First-principles data

Task: estimate the HSE06 result for Ca₉Ge₂S₈ in P2.
Answer: calculated E_gap 1.58 eV

Q: What does r2SCAN give for Rb₇LiPb₈O₁₂ in P1?
A: The calculated E_gap is 2.16 eV.